Computed values

C₃NTi₄ [Pm3̄m], point defect Oᵢ×, 32-atom cell; GGA-PBEsol; greatest distance moved by any host atom: 0.214 Å